Simulation summary

Within DFT-r2SCAN, NaCu₃Ni₄O₁₂ (#204) is found to have a density of 5.99 g/cc, an energy relative to the most stable decomposition products of 61 meV atom⁻¹, an energy of cohesion of 4.17 eV atom⁻¹ and a total DOS at the Fermi energy of 0.31 per eV per atom.

Within DFT-r2SCAN, MgTi₂O₄ (#160) is found to have a density of 4.01 g/cc, an energy relative to the most stable decomposition products of 20 meV atom⁻¹, an energy of cohesion of 6.30 eV atom⁻¹ and a total DOS at the Fermi energy of 0.33 per eV per atom. When MgTi2O4 (spinel, Fd-3m) is measured, the density is 4.05 g/cm³ (pycnometry).

Ba₂BiIrO₆ (#148) was studied in DFT-r2SCAN, where its density equals 8.39 g/cc, its energy relative to the most stable decomposition products equals 20 meV atom⁻¹ and its energy of cohesion equals 4.96 eV atom⁻¹.

Within DFT-r2SCAN, Hf₃NbCo₈ (#160) is found to have a density of 11.31 g/cc, an energy relative to the most stable decomposition products of 46 meV atom⁻¹, an energy of cohesion of 5.48 eV atom⁻¹ and a total DOS at the Fermi energy of 0.66 per eV per atom.